Calculations on neutral Ga on the Sn site in Ba5Ga2Al3Sn (space group P-6m2) (44-site supercell) with v2-sregTM (remark: doubtful) yield a near-Fermi-level density of states (DOS, window half-width ≈ 0.4 eV) of 0.489 states/eV per atom. With HSE06 hybrid DFT, we obtain for TlCu3Se2 (space group C2/m) an a of 15.23 Å, a cell parameter along the b axis of 4.007 Å, a lattice parameter c of 8.580 Å, a density ρ of 7.539 g cm⁻³, a mean nearest-neighbour distance of 2.564 Å and a conventional unit cell angle β of 111.5 °. Calculations on a (0 0 1) slab of BaAuGa2 (space group Cmcm) (14.4 Å thick) with PET-MAD-S 1.6 (machine-learned potential) yield a specific surface energy of 0.7 J/m^2. With HSE12, we obtain for the neutral H interstitial in Ba2IrCuO6 (space group I4/m) (30-site supercell) (remark: not the ground state) a total magnetization of the cell of 11 μ_B and a largest on-site spin moment of 1.439 μ_B. With HSE06 hybrid DFT, we obtain for a neutral Ge vacancy in Na2TiGeO5 (space group P4/nmm) (36-atom cell, from the pure elements) a formation enthalpy of 12.6 eV. With WC, we obtain for the (100) surface of GaAl2BN4 (space group I-4) (10.6 Å film) (remark: doubtful: a missing or small moment may come from starting with too little spin, or none) a valence band maximum below the vacuum level of 5.9 eV. Calculations on a (1 1 0) slab of RuIr8 (space group I4/mmm) (22.9 Å thick) with HSE06 hybrid DFT yield a near-Fermi-level density of states (DOS, window half-width ≈ 0.2 eV) of 0.702 states/eV per atom. With r2SCAN meta-GGA, we obtain for the (10-10) surface of Sc3RhGa3Si2 (space group P-62m) (22.6 Å film) a near-Fermi-level density of states (DOS, window half-width ≈ 0.2 eV) of 0.319 states/eV per atom. Calculations on the (100) surface of V2Pd (space group P4/nmm) (4.4 Å film) with r2SCAN meta-GGA yield a near-Fermi-level density of states (DOS, window half-width ≈ 0.2 eV) of 0.887 states/eV per atom. Calculations on a (110)-oriented slab of NiAu2Zn (thickness ≈ 8 Å, Ag substituted for the outermost Au) with HSE06 hybrid DFT yield a theoretical E_gap of 0.0 eV. With r2SCAN meta-GGA, we obtain for RbSc5Te7Se (space group Cm) (remark: doubtful) an electron effective mass of 0.54 m_0. With MS-PBEl, we obtain for Sc2PdAu (space group P4/mmm) (remark: doubtful) a near-Fermi-level density of states (DOS, window half-width ≈ 0.2 eV) of 0.581 states/eV per atom. With PET-OMAD-S (machine-learned potential), we obtain for InAl3BAs5 (space group R3m) a ΔEf of -0.1 eV/atom. With r²SCAN+SOC, we obtain for Cu replacing Au (next to 12 Au) in NiAu3 (space group P4/mmm) (1 out of 24) (remark: doubtful: it includes the strain energy of another functional's geometry) a substitution energy E_sub of 0.0 eV. With GGA-PBEsol, we obtain for Ag2FeSnS4 (space group Pmn21) (remark: not the ground state) a net magnetization of 0.5 μB per atom. With rVV10, we obtain for CuAgIrBr6 (space group R3) an atomic volume of 26 Å^3/atom. Calculations on a (0 1 0) slab of LiC2HO2 (space group P-1) (4.7 Å thick) with HSE12 yield a theoretical smallest valence-to-conduction band gap at the same k-point of 4.966 eV. With rVV10, we obtain for an atomically thin sheet of SnSbTe3 (space group P21/m) (N = 2 layers) an energy of cleavage of 0.5 J/m^2. Calculations on a (0 1 0) slab of AgInTe2 (space group Pna21) (9.1 Å thick) with N12-SX (remark: doubtful: it includes the strain energy of another functional's geometry) yield a specific surface energy of 0.2 J/m^2. With optPBE-vdW, we obtain for the (001) surface of Sc2GaSn3 (space group I41/amd) (15.1 Å film) (remark: doubtful: it includes the strain energy of another functional's geometry) a specific surface energy of 0.9 J/m^2. With GGA-PBEsol, we obtain for DyAu2Al2 (space group P4/nmm) an atomic volume of 19 Å^3/atom. With SevenNet-l3i5 (machine-learned potential), we obtain for CuGeO3 (space group P21/c) a ΔEf of -1.1 eV/atom. With r²SCAN+rVV10, we obtain for the (110) surface of W3Cr (space group Fm-3m) (4.4 Å film) (remark: doubtful) a near-Fermi-level density of states (DOS, window half-width ≈ 0.2 eV) of 0.943 states/eV per atom. Calculations on a (0 0 1) slab of VAu8 (space group I4/mmm) (8.0 Å thick) with HSE06 hybrid DFT (remark: not the ground state) yield a near-Fermi-level density of states (DOS, window half-width ≈ 0.2 eV) of 0.318 states/eV per atom, a DOS spin polarization near EF of -0.47 % and a largest on-site spin moment of 2.785 μ_B.